Simulation summary

Calculations on Hf5C4S (R-3m, No. 166) with r2SCAN yield a mass density of 11.95 g/cc, a mean nearest-neighbour distance of 2.312 Å, a unit cell dimension a of 3.335 Å, a lattice parameter c of 42.10 Å and an average nearest-neighbor distance at the 6-coordinate S site of 2.677 Å. With HSE06, we obtain for Fe6PtPdNi2 (P4mm, No. 99) a total magnetic moment per atom of 2.07 μB/atom. With PET-OMat-S (machine-learned potential), we obtain for Ti3HfCN3 (P4/mmm, No. 123) (+4.5% uniaxial strain along [110]) a cell volume per atom of 10.6 Å³ per atom. Calculations on La7YO12 (Pm) (at 3 GPa) with HSE06 yield a strong-absorption onset (α = 10 μm⁻¹) of 5.359 eV, a spectral reflectance at 589 nm of 13.03 %, a refractive index at a wavelength of 589 nm of 2.130, an Im(ñ) at 589 nm of 0.000, a refractive index at a wavelength of 193 nm of 2.784 and an Im(ñ) at 193 nm of 0.518.